DFT results

According to HSE06, NaHg₂TaF₈ [P2/m] has a computed smallest valence-to-conduction band separation at the same k-point of 4.88 eV, a computed band gap with SOC of 4.82 eV, a D_calc of 4.92 g cm⁻³ and an energy above the convex hull of competing phases of 11 meV per atom.

At the PET-MAD, harmonic (on a structure that the potential relaxed and DFT didn't) level, Cs₂Te₂Cl [P4/mmm] shows a frequency of the softest zone-centre optic mode with a machine-learning interatomic potential (negative when imaginary) of 33 1/cm, a highest zone-centre mode wavenumber from an ML force field neglecting LO/TO splitting of 142 1/cm, a minimum phonon frequency over cell-doubling q-points with a machine-learned interatomic potential (negative values denote imaginary frequencies) of 14 1/cm, a most negative phonon frequency (MLIP, 0 if no imaginary modes) of -43 1/cm and a highest phonon wavenumber calculated with a machine-learning force field of 142 1/cm.

According to r2SCAN, Mg2Ti2AlB10 [P6/mmm] has an enthalpy of formation of -0.55 eV per atom.

At the r2SCAN+rVV10 level, AsTeI [C2/m] shows a static dielectric constant κ of 68.6.

According to r2SCAN+rVV10, Sc₂Fe₃Ga [P6₃/mmc] has a maximum magnetic moment on an individual atom of 2.44 μ_B, a μ_0M_s of 0.00 T, a Fermi-level spin polarization magnitude of 0.0 % and an energy of the lowest non-ferromagnetic order relative to the ferromagnetic state of -16 meV per magnetic atom.

According to r2SCAN, Au₂Ga₂Sn [I4/mmm] has an enthalpy of formation of -0.08 eV per atom.

At the isotropic Eliashberg theory in PBEsol level, Ra3Pd2PtCd3 [P-62m] shows an isotropic Eliashberg T_c of 0.0 K.

According to r2SCAN, Zr₅Sb₃ [P6₃/mcm] has a v_F of 2.78 10⁵ m/s.

According to r2SCAN+D4, CdAs2 [I4122] has an average volume per atom of 25.0 Å3/atom.

According to PET-OMAD, harmonic (on a structure that the potential relaxed and DFT didn't), AgIn₂Te₃I [Cm] (element: In) has a frequency of the softest zone-centre optic mode with a machine-learning interatomic potential (negative when imaginary) of 37 1/cm, a highest zone-centre mode wavenumber from an ML force field neglecting LO/TO splitting of 187 1/cm, a minimum phonon frequency over cell-doubling q-points with a machine-learned interatomic potential (negative values denote imaginary frequencies) of 19 1/cm, a most negative phonon frequency (MLIP, 0 if no imaginary modes) of 0 1/cm, a highest phonon wavenumber calculated with a machine-learning force field of 194 1/cm and an average phonon frequency from a machine-learning interatomic potential of 96 1/cm.

According to phonons alone in PBEsol, at 300 K, NiPtCuAl [P4/nmm] has an electronic mean free path ℓ at T = 300 K of 22.4 nm.

According to a learned potential, on a structure that the potential relaxed and DFT didn't, YRe₂Al₄ [Cmcm] has a MLIP-relaxed volume (no DFT relaxation) of 17.12 Å3/atom, an E_f (MLIP energy and geometry, not DFT-relaxed) of -0.317 eV per atom and a MLIP energy above competing phases (MLIP-relaxed structure, no DFT relaxation) of 110 meV per atom.

At the r2SCAN level, PaTc₂Si₂ [I4/mmm] (remark: the magnetic order is undecided) shows a maximum magnetic moment on an individual atom of 0.25 μ_B, a μ_0M_s of 0.06 T, a Fermi-level spin polarization magnitude of 12 % and an energy of the lowest non-ferromagnetic order relative to the ferromagnetic state of 1 meV per magnetic atom.

According to r2SCAN, NaAlSi₃O₈ [C2] has an enthalpy of formation of -2.99 eV per atom. In the lab, NaAlSi3O8 (low albite, P-1) shows a formation enthalpy of -3.1373 eV/atom (298 K, from the elements, adjusted for consistency with phase equilibria).

According to r2SCAN, LaBO₃ (lanthanum borate) [R3m] has an ε_∞ of 3.75, a min. optical phonon freq. (Γ point) of 114 1/cm and a maximum zone-center phonon frequency with LO-TO splitting of 1391 1/cm.

According to r2SCAN+rVV10, harmonic, LiHg₂InTe₄ [I4̄2m] has a lowest zone-center optical phonon frequency from r2SCAN (imaginary modes shown as negative) of 23 1/cm, a largest vibrational wavenumber at the Brillouin-zone centre (r2SCAN, LO shift omitted) of 325 1/cm, a r2SCAN frequency of the softest cell-doubling mode (imaginary shown as negative) of 14 1/cm, a r2SCAN most negative phonon frequency (0 if no imaginary modes) of 0 1/cm, a highest lattice vibrational frequency from the r2SCAN meta-GGA of 329 1/cm and a mode-averaged phonon frequency ω_avg from the r2SCAN meta-GGA of 119 1/cm.

According to r2SCAN, TaSe₂ (tantalum diselenide) [Fd3̄m] has a D_calc of 8.38 g cm⁻³, an energy above the convex hull of competing phases of 81 meV per atom, an E_coh per atom of 5.20 eV per atom and a density of states at the Fermi energy of 0.46 per eV per atom. Experiment gives TaSe2 (2H, P63/mmc) a density of 8.66 g/cm³.

At the r2SCAN, from the optical spectrum level, PdAu₃Zn₄ [Im3̄m] shows an intraband plasma frequency of 8.12 eV.

At the r2SCAN, of the electrons alone, at long wavelengths level, Na₅H(OH)₄ [C2] shows a refractive index n of 1.544 and a double refraction of 0.018.

According to r2SCAN, CaAuAsO4 [Cmcm] has an ion-clamped dielectric constant (r²SCAN) of 3.99.

At the HSE06 level, AgNbCl₆ [R3] shows a computed smallest valence-to-conduction band separation at the same k-point of 2.68 eV.

At the r2SCAN level, Sr₂NbSbO₆ [R3] shows an enthalpy of formation of -2.69 eV per atom.

At the r2SCAN level, AgHf4N3 [R-3m] shows an enthalpy of formation of -1.42 eV per atom.

At the r2SCAN, from the Fermi surface level, SrMgGa [P4/nmm] shows a ⟨ħω_p⟩ of 3.87 eV.